Computed values

CsY4Th3As6Te2 [No. 166] by r²SCAN => energy of formation -1.68 eV per atom
CsBiHf2S6 [Pnma] by r2SCAN+rVV10 => bulk modulus 31 GPa
CuTaO3 [No. 148] by r2SCAN+U+rVV10 => energy of formation -2.29 eV per atom
Tm15Co16Ni17 [No. 216] by r²SCAN (remark: 4f moments left out) => net moment 0.44 μB per atom
Mo2N3 [P63/mcm], (10-10) surface by r²SCAN => work function 3.91 eV
InAl3Sb4 [No. 31] by r2SCAN+rVV10 => bulk modulus 54 GPa
Ni2Pd3Pt [No. 123] by r²SCAN => largest atomic moment 1.03 μB, magnetisation 0.45 T, size of the spin polarisation at Fermi level 66 %, lead of parallel spins over the best other order 7 meV per magnetic atom
La7Cu6RhO21 [P-1], neutral Cu vacancy by r²SCAN => change of the net moment by a vacancy 1 μB
LiTa4Os5 [No. 12], (201) facet by r²SCAN => surface energy 2.92 J/m²
Sr7Si21N32 [Pm] by r²SCAN => Young's modulus 254 GPa
Cd14SnTe16 [No. 8] by r2SCAN+rVV10 => density 5.76 g/cm³, energy above competing phases 27 meV/atom, cohesive energy 2.46 eV/atom
chalcopyrite ZnSiAs2, (110) facet, slab: large by the study of adsorption in HSE06 (starting from r2SCAN's structures) => adsorption energy of CO by HSE06 -0.36 eV
LaAl3C3 [No. 160] by r²SCAN => shear modulus 106 GPa, Young's modulus 256 GPa
Zn3MoN4 [No. 61] by HSE => computed least direct gap 3.30 eV, computed band gap with spin-orbit coupling 3.09 eV
WMo2Al [No. 225] by r²SCAN => density 10.86 g/cm³, cohesive energy 5.71 eV/atom, states at Fermi level 0.80 per eV per atom
Bi3Ni2CoO8 [No. 26] by HSE => net moment 0.00 μB per atom
K5(CN2)2(NH2) [No. 56] by r2SCAN+rVV10 => volume 16.2 Å³ per atom
Ta6S [No. 15] by r²SCAN => bulk modulus 205 GPa
Na2Sr2(O2)3 [C2/m] by HSEsol => volume 13.2 Å³ per atom
Cs2CaH4 [No. 139] by r2SCAN+rVV10 => bulk modulus 18 GPa
ZnAl2SiP4 [No. 121] by r²SCAN => bulk modulus 92 GPa
K2CaBr4 [No. 55] by DD-r2SCANH with spin-orbit coupling => computed band gap 7.27 eV
K3Ta(O2)4 [I-42m] by r2SCAN+rVV10 => density 4.04 g/cm³, energy above competing phases 129 meV/atom, cohesive energy 4.45 eV/atom
Ti3MoC4 [No. 65], (201) facet by RPBE => adsorption energy of H by RPBE 0.05 eV